Calculated properties

With HSE06+D3, we obtain for inverse spinel copper ferrite (Imma) (remark: D3 may have made this false) a spin magnetic moment of Cu of 0.72 μB and a spin magnetic moment of Fe of 3.98 μB.

Calculations on CuHg(SeO₃)₂ (P2₁/c) with PBEsol yield a spin magnetic moment of Cu of 0.59 μB.

Calculations on CaCuP₂O₇ (P2₁/c) with r2SCANh yield a spin magnetic moment of Cu of 0.77 μB.

With r2SCANh, we obtain for Cu3CdTi4O12 (Im-3) a spin magnetic moment of Cu of 0.70 μB.

Calculations on copper metaborate (I4̄2d) with HSE06+D3 yield a spin magnetic moment of Cu of 0.76 μB.

Calculations on brown phase BaNd₂CuO₅ with HSE06+D3 (remark: 4f moments left out) yield a spin magnetic moment of Cu of 0.68 μB.

With optB88-vdW, we obtain for Cu3Mg(OH)6Cl2 (P-3m1) a spin magnetic moment of Cu of 0.63 μB.

With r2SCAN+U, we obtain for tenorite (cupric oxide) a spin magnetic moment of Cu of 0.64 μB. Experiment gives it an ordered moment of 0.65 μB (for Cu).